| formula | symmetry | theory | remark | calculated band gap [eV] | measured |
|---|---|---|---|---|---|
| Ti₅Ga₂C₃ | R3̄m | DFT (r2SCAN) | - | 0.0 | - |
| Sm₄Cd₃ | R3̄ | DFT (r2SCAN) | 4f levels left out | 0.0 | - |
| SeS₇ | P1 | r2SCAN+rVV10 | - | 1.9 | - |
| Al4HfO8 | C2/m | hybrid DFT (HSE06) | - | 5.5 | - |
| potassium tetrahydridozincate | Pnma | hybrid DFT (HSE06) | - | 5.3 | - |
| SiC₄H₈Br₄ | P2₁/m | hybrid DFT (HSE06) | - | 5.5 | - |
| Nb₂CuSi₂ | P4/mbm | r2SCAN+rVV10 | - | 0.0 | - |
| C₆H₃O₄N₂Cl | P2₁/c | hybrid DFT (HSE06) | - | 3.5 | - |
| Cu4Mo5O17 | P-1 | hybrid DFT (HSE06) | - | 1.7 | - |
| Sr₂CaF₆ | Immm | hybrid DFT (HSE06) | - | 9.1 | - |
| Ca₃PBr₃ | Pm3̄m | hybrid DFT (HSE06) | - | 2.5 | - |
| Sb3AsTe3 | R3m | hybrid DFT (HSE06) | - | 0.1 | - |
| ilmenite-type lithium niobate | R3̄ | hybrid DFT (HSE06) | - | 5.5 | LiNbO3 (R3c): optical gap = 3.78 eV (single crystal, indirect, non-reduced crystal, optical absorption) |
| YZnPO | R3̄m | hybrid DFT (HSE06) | - | 2.0 | - |
| Ca₂LaTaO₆ | P2₁ | hybrid DFT (HSE06) | - | 5.9 | - |
| Ti₃MoB₄ | Pm | DFT (r2SCAN) | - | 0.0 | - |